First-principles data

adsorbate-free Ti(0001), Mo atom (in Cl4Mo; bonded to 4 Cl, and to 3 Ti of the surface) of the adsorbed product of the step MoCl5 → MoCl4* + Cl*, adsorbate coverage of 0.84 per nm² by RPBE ΔSCF on r2SCAN+rVV10 geometries (remark: not checked against measurements; the product may have lower forms; less sure for a transition metal in a compound) => vacuum-referenced Mo 3d5/2 binding-energy shift from Mo bonded to 6 C in gas-phase molybdenum hexacarbonyl (using the adsorbate-free surface's work function) -3.05 eV